{"formula": "aqueous cleavage of the Si-O bond of Si(OH)3-OAl(OH)3⁻ (a cluster model of a silicate of Al) by water (helped by H3PO4)", "case": "microsolvated by 3 extra waters, 1 mol/L etchant, associative route", "xc": "ωB97M-V/C-PCM//B3LYP-D4", "remark": "this method missed its lab check; the change with temperature is unreliable; the metal has fewer neighbors than in many solids, so may react far more easily than its film; the metal may hold too few waters; forms with a further bridge, which can be much lower, were left out", "log10 of the pseudo-first-order Eyring rate constant per bond in s⁻¹ at 80 °C and 1 mol/L etchant": 2.6, "log10 of the pseudo-first-order Eyring rate constant per bond in s⁻¹ at 160 °C and 1 mol/L etchant": 2.2}